DFT results

Within r²SCAN+rVV10 with HSE06 band edges, P-4m2 AlInAs2(100) [zincblende (110)] on I-42d CdSnAs2(110) (remark: not checked against measurements) is found to have a ΔE$_{v}$ (film relative to the substrate) of -0.32 eV and a ΔE$_{c}$ (film relative to the substrate) of 0.89 eV.
Within r²SCAN+rVV10 with HSE06 band edges, the columbite MgNb$_{2}$O$_{6}$(100)/orthorhombic LaYO$_{3}$(110) heterojunction is found to have a ΔE$_{v}$ (film relative to the substrate) of -1.09 eV and a ΔE$_{c}$ (film relative to the substrate) of -2.26 eV.
the cubic NbRuSb(110)/monoclinic HfSe$_{3}$(001) heterojunction was studied in r²SCAN+rVV10 with HSE06 band edges, where its ΔE$_{v}$ (film relative to the substrate) equals 0.49 eV and its ΔE$_{c}$ (film relative to the substrate) equals 0.66 eV.
the zinc-blende BeTe(110)/tetragonal AgInS$_{2}$(110) heterojunction was studied in r²SCAN+rVV10 with dielectric-dependent hybrid r²SCAN band edges (remark: not checked against measurements), where its ΔE$_{v}$ (film relative to the substrate) equals 0.83 eV and its ΔE$_{c}$ (film relative to the substrate) equals 1.80 eV.
F-43m CdS(110) on P-4m2 InGaP2(100) [zincblende (110)], fit 3 was studied in r²SCAN+rVV10 with HSE06 band edges (remark: this method missed its lab check), where its ΔE$_{v}$ (film relative to the substrate) equals -1.15 eV and its ΔE$_{c}$ (film relative to the substrate) equals -0.82 eV.
Within r²SCAN+rVV10 with HSE06 band edges, the stannite Cu$_{2}$CdGeTe$_{4}$(110)/orthorhombic Al$_{4}$CO$_{4}$(010) heterojunction is found to have a ΔE$_{v}$ (film relative to the substrate) of 3.03 eV and a ΔE$_{c}$ (film relative to the substrate) of -1.65 eV.
Within r²SCAN+rVV10 with HSE06 band edges, the tetragonal CdSnP$_{2}$(110)/tetragonal AlGaAs$_{2}$(100) [zincblende (110)] heterojunction (remark: not checked against measurements) is found to have a ΔE$_{v}$ (film relative to the substrate) of -0.10 eV and a ΔE$_{c}$ (film relative to the substrate) of -0.65 eV.
Within r²SCAN+rVV10 with HSE06 band edges, the cubic Bi$_{4}$Si$_{3}$O$_{12}$(110)/zinc-blende AlSb(110) heterojunction is found to have a ΔE$_{v}$ (film relative to the substrate) of -2.31 eV.
Within DFT-HSE06, the cubic ZnSe(100)/tetragonal CdSnP$_{2}$(100) heterojunction, coincidence cell 3 (remark: not checked against measurements) is found to have a ΔE$_{v}$ (film relative to the substrate) of -0.18 eV and a ΔE$_{c}$ (film relative to the substrate) of 0.96 eV.
the monoclinic HfZrO$_{4}$(001) [ferroelectric hafnia (100)]/trigonal MgI$_{2}$(0001) heterojunction was studied in r²SCAN+rVV10 with HSE06 band edges, where its ΔE$_{v}$ (film relative to the substrate) equals -2.08 eV and its ΔE$_{c}$ (film relative to the substrate) equals -0.50 eV.
Within r²SCAN+rVV10 with HSE06 band edges, the tetragonal MgF$_{2}$(100)/trigonal CaMg$_{2}$Bi$_{2}$(10$\bar{1}$1) heterojunction is found to have a ΔE$_{v}$ (film relative to the substrate) of -8.05 eV and a ΔE$_{c}$ (film relative to the substrate) of 1.01 eV.
Within r²SCAN+rVV10 with HSE06 band edges, I4/mmm Ba2HfS4(001) on Fm-3m K2Te(111) is found to have a ΔE$_{v}$ (film relative to the substrate) of 0.02 eV and a ΔE$_{c}$ (film relative to the substrate) of -1.14 eV.
Within r²SCAN+rVV10 with HSE06 band edges, the monoclinic HgCdO$_{2}$(11$\bar{1}$)/cubic ScF$_{3}$(110) heterojunction is found to have a ΔE$_{v}$ (film relative to the substrate) of 4.31 eV and a ΔE$_{c}$ (film relative to the substrate) of -2.63 eV.
Within r²SCAN+rVV10 with HSE06 band edges, P42/nmc HfO2(101) on R-3m Bi2Te2S(0001) is found to have a ΔE$_{v}$ (film relative to the substrate) of -2.62 eV.
Within r²SCAN+rVV10 with HSE06 band edges, the monoclinic Cu$_{2}$GeSe$_{3}$(010)/rhombohedral TiNb$_{3}$O$_{6}$(10$\bar{1}$1) heterojunction is found to have a ΔE$_{v}$ (film relative to the substrate) of 0.51 eV and a ΔE$_{c}$ (film relative to the substrate) of -0.36 eV.
Within r²SCAN+rVV10 with HSE06 band edges, the α-BaCu$_{2}$S$_{2}$(100)/L-Mg$_{2}$NF(100) heterojunction is found to have a ΔE$_{v}$ (film relative to the substrate) of 1.04 eV and a ΔE$_{c}$ (film relative to the substrate) of -0.60 eV.
Within r²SCAN+rVV10 with HSE06 band edges, the tetragonal InGaSb$_{2}$(001) [zincblende (100)]/tetragonal CdSnAs$_{2}$(100) heterojunction, coincidence cell 3 (remark: not checked against measurements) is found to have a ΔE$_{v}$ (film relative to the substrate) of 0.51 eV and a ΔE$_{c}$ (film relative to the substrate) of 0.43 eV.
the orthorhombic Gd$_{3}$NbO$_{7}$(100)/pyrochlore Ca$_{2}$Ta$_{2}$O$_{7}$(110) heterojunction was studied in r²SCAN+rVV10 with HSE06 band edges (remark: 4f levels left out), where its ΔE$_{v}$ (film relative to the substrate) equals -1.21 eV and its ΔE$_{c}$ (film relative to the substrate) equals -0.66 eV.
Within r²SCAN+rVV10 with HSE06 band edges, the rhombohedral PrAlO$_{3}$(10$\bar{1}$4)/tetragonal InGaSb$_{2}$(100) [zincblende (110)] heterojunction (remark: 4f levels left out) is found to have a ΔE$_{v}$ (film relative to the substrate) of -3.97 eV and a ΔE$_{c}$ (film relative to the substrate) of 1.36 eV.
the perovskite LaRhO$_{3}$(001)/hexagonal Si$_{3}$N$_{4}$(10$\bar{1}$0) heterojunction was studied in r²SCAN+rVV10 with HSE06 band edges, where its ΔE$_{v}$ (film relative to the substrate) equals 0.38 eV and its ΔE$_{c}$ (film relative to the substrate) equals -3.26 eV.
the orthorhombic MgGeN$_{2}$(010)/tetragonal InGaP$_{2}$(112) [zincblende (110)] heterojunction was studied in r²SCAN+rVV10 with HSE06 band edges, where its ΔE$_{v}$ (film relative to the substrate) equals -1.73 eV and its ΔE$_{c}$ (film relative to the substrate) equals 0.65 eV.
the cubic GaP(111)A/cubic GaAs(111)B heterojunction, coincidence cell 4 was studied in r²SCAN+rVV10 with dielectric-dependent hybrid r²SCAN band edges (remark: not checked against measurements), where its ΔE$_{v}$ (film relative to the substrate) equals -0.49 eV and its ΔE$_{c}$ (film relative to the substrate) equals 0.47 eV.
Within r²SCAN+rVV10 with HSE06 band edges, the cubic InSb(100)/tetragonal FeF$_{2}$(001) heterojunction is found to have a ΔE$_{v}$ (film relative to the substrate) of 1.20 eV and a ΔE$_{c}$ (film relative to the substrate) of -2.42 eV.
trigonal ZrSe2(0001)/rhombohedral RbLaS2(0001) was studied in r²SCAN+rVV10 with HSE06 band edges, where its ΔE$_{v}$ (film relative to the substrate) equals -0.14 eV and its ΔE$_{c}$ (film relative to the substrate) equals -2.73 eV.